near-interface N vacancy complexed with 2 F atoms for Si3N4 on the polar faces of GaN, at a depth of 1.4 Å in GaN, measured from interface 1 between its Ga face (0001) and Si3N4
functional: DFT-r2SCAN
remark: one site in one model; the defect moves or rebonds away from this site; not checked against measurements
binding energy (positive if bound) relative to 2 separate atoms of interstitial F 4.9 Å into the GaN (Fermi level at the VBM of GaN): 8.22 eV
binding energy (positive if bound) relative to 2 separate atoms of interstitial F 4.9 Å into the GaN (Fermi level at mid-gap of GaN): 7.68 eV
binding energy (positive if bound) relative to 2 separate atoms of interstitial F 4.9 Å into the GaN (Fermi level at the CBM of GaN): 5.32 eV